First-principles data

We ran r2SCAN+rVV10 on F-43m ZnS(110) on Pa-3 RuS2(100) and found that its work of separation is 0.776 J m-2, its shortest film–substrate distance is 2.34 angstrom and its potential step due to the interface dipole is 0.269 eV.
We ran r2SCAN+rVV10 with HSE06 band edges on CaO(100) [Fm3̄m] on a BaBr₂(100) [Pnma] substrate and found that its barrier height for holes going from CaO to BaBr₂ is 2.22 eV and its barrier height for electrons going from BaBr₂ to CaO is 2.34 eV.
When monolayer MoTe2 on Pt(111) is calculated with r2SCAN+rVV10, the rigid work of separation is 1.45 J m-2, the interlayer distance is 2.50 angstrom, the WF of the contact is 5.84 eV and the sheet-induced vacuum level shift is -1.36 eV.
When W(110) bonded to ZrO₂(210) (polar orthorhombic hafnia structure) is calculated with r2SCAN+rVV10 with HSE06 band edges, the n-type Schottky barrier is 1.75 eV.
When BaMg₂As₂(101̄1) [P3̄m1] on an Ag₃AsSe₃(112̄0) [R3c] substrate is calculated with r2SCAN+rVV10 with HSE06 band edges, the barrier height for holes going from BaMg₂As₂ to Ag₃AsSe₃ is 0.0603 eV and the barrier height for electrons going from Ag₃AsSe₃ to BaMg₂As₂ is 0.287 eV.
We ran r2SCAN+rVV10 on P-3m1 ZrS2(0001) on P63/mmc MoTe2(0001), fit 2 and found that its work of separation is 0.307 J m-2, its shortest film–substrate distance is 3.53 angstrom and its potential step due to the interface dipole is 0.802 eV.
We ran r2SCAN+rVV10 with HSE06 band edges on RbF(100) [Fm3̄m] on an AlGaAs₂(001) [P4̄m2] [zincblende (100)] substrate and found that its barrier height for holes going from RbF to AlGaAs₂ is -4.92 eV and its barrier height for electrons going from AlGaAs₂ to RbF is 1.08 eV.
When Cu₂O(110) [Pn3̄m] on an Ag₃PO₄(110) [P4̄3n] substrate is calculated with r2SCAN+rVV10 with HSE06 band edges, the barrier height for holes going from Cu₂O to Ag₃PO₄ is 0.757 eV and the barrier height for electrons going from Ag₃PO₄ to Cu₂O is 0.941 eV.